Simulation summary

| Compound | Space group | Case | Functional | Remark | Ionization energy [eV] |
|---|---|---|---|---|---|
| K₂HfH₆ | #189 | (101̄0) facet, 16.3 Å film | WC | - | 3.95 |
| W2Se3Te | - | S substituting for Se (site 1 of 3) in a sheet, 16.7% S | HSE03 | doubtful | 5.46 |
| Ge₃SSeTe | #8 | (010) facet, 4.0 Å film | r2SCAN | - | 5.07 |
| Tl₄InBr₅ | #87 | (110) facet, 7.3 Å film | HSE06 | - | 5.45 |
| La₃AuS₆ | #2 | (110) facet, 14.2 Å film | HSE06 | doubtful: the cells may differ in a second way, such as a distortion that only some of them made, so their differences needn't come from the stated change | 6.07 |
| SrSnS₂ | #11 | (110) facet, 8.8 Å film | PBEsol | - | 3.69 |
| MgSnN₂ | #122 | (110) facet, 3.4 Å film | r2SCAN | - | 5.52 |
| LuYO₄ | #8 | (010) facet, 3.6 Å film | TM | - | 4.62 |
| HfSe2 | R-3m | sheet, 2 layers | HSE12 | - | 6.27 |
| Hf3VS4Se4 | Pm | sheet, 1 layer | HSE06+D3(BJ) | - | 6.23 |
| B4PAs2Sb | R3m | (11-20) surface, 6.8 Å film | MVS | - | 5.48 |
| GeO₂ | #62 | (100) facet, 9.7 Å film | r2SCAN | - | 7.27 |